When BiBa₃LiTe₂ (Cmce) is calculated with r2SCAN+rVV10, the E_f is -1.60 eV per atom.

We ran a learned potential, on slabs that it relaxed and DFT didn't on β-silver molybdate and found that its weighted surface energy ⟨γ⟩ from the Wulff construction (slabs optimised with an ML potential, not with DFT) is 0.50 J/m2, its surface area share of the dominant form in the equilibrium morphology (slabs relaxed by ML potential, not DFT) is 50 %, its flatness of the equilibrium crystal shape from slabs relaxed with a machine-learning potential rather than DFT is 1, its elongation of the Wulff construction from slabs optimized with a machine learning interatomic potential but not with DFT is 1 and its ECS sphericity from MLFF-relaxed slabs without DFT relaxation is 0.92.

We ran LDA on W2Pt (P4/nmm) and found that its density ρ is 20.45 g/cm³, its signed distance to the hull of all other phases (positive above) is 150 meV atom⁻¹ and its density of states at the Fermi energy is 0.68 per eV per atom.

We ran HSEsol on NbAl₆CuBa₁₆Sb₈S₄₀ (Cm) and found that its E_f is -1.52 eV per atom.